{"formula": "Y₂CSe", "case": "(11-20) film, about 7 Å thick (on the ordered crystal's own axes), with Te for the outermost Se", "xc": "DFT (PBE)", "E_vac − E_VBM [eV]": 3.64}
{"formula": "MgPb", "sg": "P4/mmm", "xc": "DFT (LDA)", "mean density of states in a window of roughly ±0.2 eV centred on EF [states/eV per atom]": 0.417, "mean carrier speed at the Fermi energy [10⁵ m/s]": 12.84}
{"formula": "B20 ruthenium monosilicide", "case": "(001) slab, 4.7 Å film", "xc": "PET-OMat-S (machine-learned potential)", "γ_surf [J/m²]": 2.03}
{"formula": "ordered Hf₀.₂₅Zr₀.₂₅Ti₀.₅Si₂", "sg": "Cm", "case": "Nb_Ti, 1 in 4", "xc": "r²SCAN+SOC", "remark": "doubtful: it includes the strain energy of another functional's geometry", "substitution energy [eV]": 0.46}
{"formula": "GeSi₂", "sg": "P3̄m1", "case": "neutral V_Ge, under +1% of biaxial strain in the (0001) plane ({111} on the underlying cubic axes), 24-atom cell, Si-rich", "xc": "PET-MAD-S 1.6 (machine-learned potential)", "E_f [eV]": 3.78}
{"formula": "cubic zirconium(IV) oxide", "sg": "Fm3̄m", "case": "neutral V_Zr, 24-atom cell", "xc": "DFT (PBE)", "remark": "doubtful: the moment doesn't fit the electron count, so bands are partly filled on this k-mesh", "net μ_spin per cell [μB]": 3.723, "maximum spin magnetic moment on a single atom [μB]": 0.316}
{"formula": "Bi₃SbSeTe₅", "sg": "Cm", "case": "sheet, 1 layer", "xc": "HSEsol", "calculated E_gap [eV]": 1.23}
{"formula": "Pb₂SnBr₂I₄", "sg": "P3m1", "case": "neutral V_I (site 2 of 4), 36-atom cell", "xc": "PBE+D3(BJ)", "average nearest-neighbor outward relaxation at the defect site [Å]": -0.219, "largest displacement magnitude among host-lattice atoms [Å]": 0.296}
{"formula": "HfTa₃Se₇O", "sg": "Pmm2", "xc": "DFT (PBEsol)", "average bond length from Se to its 3 closest atoms [Å]": 2.589}
{"formula": "6R-plumbous iodide", "sg": "R3̄m", "case": "sheet, 3 layers", "xc": "revPBE+D3(BJ)", "electron affinity (EA) [eV]": 3.59}
{"formula": "ordered Sc₀.₇₅Al₀.₂₅N", "sg": "I4/mmm", "case": "In_Al, 1 in 4", "xc": "DFT (r2SCAN)", "calculated largest eigenvalue gap in the neighborhood of the Fermi level [eV]": 0.884, "calculated HOMO-LUMO energy gap ΔEHL [eV]": 0.884}
{"formula": "PbGeO₄", "sg": "Cmmm", "case": "(010) slab, 6.9 Å film", "xc": "SevenNet-0 (machine-learned potential)", "γ_surf [J/m²]": 0.54}
{"formula": "fluorite CdF2", "sg": "Fm-3m", "xc": "r²SCAN+D3(BJ)", "heat of formation [eV per atom]": -2.50, "expt.": "formation enthalpy -700.4 kJ/mol (298 K, fluorine bomb calorimetry)"}
{"formula": "RuCoNi", "sg": "P3m1", "case": "(112̄0) slab, 5.2 Å film", "xc": "DFT (PBEsol)", "net spin moment [μB per atom]": 0.78}
{"formula": "Hf₂CN", "sg": "P4/mmm", "xc": "DFT (PBE)", "remark": "doubtful", "mean density of states in a window of roughly ±0.4 eV centred on EF [states/eV per atom]": 0.228, "mixing energy relative to HfC and HfN in the Fm3̄m structure [meV per atom]": -59.03}
{"formula": "orthorhombic chromium(III) vanadate", "sg": "Cmcm", "case": "(110) slab, 13.9 Å film", "xc": "DFT (PBE)", "γ_surf [J/m²]": 1.32}
{"formula": "ScCd₃", "sg": "P6₃/mmc", "case": "(0001) slab, 12.0 Å film", "xc": "SevenNet-l3i5 (machine-learned potential)", "γ_surf [J/m²]": 0.67}
{"formula": "K₂SbNbO₆", "sg": "Pmm2", "case": "neutral V_K, 40-atom cell, from the pure elements", "xc": "WC", "remark": "doubtful: it includes the strain energy of another functional's geometry", "E_f [eV]": 4.93}
{"formula": "Cr₃TaCN₃", "sg": "P3m1", "case": "(112̄0) slab, 4.1 Å film", "xc": "DFT (r2SCAN)", "remark": "doubtful", "mean density of states in a window of roughly ±0.2 eV centred on EF [states/eV per atom]": 0.721}
{"formula": "Cd6ZnHg3Se2Te8", "sg": "C2", "xc": "DFT (PBEsol)", "mixing energy relative to Cd₃Hg₂SeTe₄ and Cd₃Zn₂SeTe₄ in the I4̄m2 structure [meV per atom]": 0.053}
{"formula": "platinum ditelluride", "sg": "P3̄m1", "case": "neutral Ptᵢ, 27-atom cell, Te-rich", "xc": "DFT (LDA)", "remark": "doubtful: it includes the strain energy of another functional's geometry", "E_f [eV]": 2.24}
{"formula": "YCuAs₂", "sg": "P4/nmm", "case": "Zn_As (8-fold site), 1 in 16", "xc": "MS2", "mean density of states in a window of roughly ±0.4 eV centred on EF [states/eV per atom]": 0.203}
{"formula": "C11b Cr₂Al", "sg": "I4/mmm", "case": "Sn_Al, 1 in 9", "xc": "DFT (LDA)", "remark": "doubtful: it includes the strain energy of another functional's geometry", "substitution energy [eV]": 1.24}
{"formula": "AgAl", "sg": "R3̄m", "case": "(112̄0) slab, 10.2 Å film", "xc": "DFT (PBE)", "remark": "doubtful: it includes the strain energy of another functional's geometry", "γ_surf [J/m²]": 0.80}